DFT results

r2SCAN meta-GGA run on cubic LiMoOsAl [No. 216], In incorporated on the Al sublattice (InAl), 1 in 8 finished: N(E) within ~0.4 eV of E_F = 0.183 states/eV per atom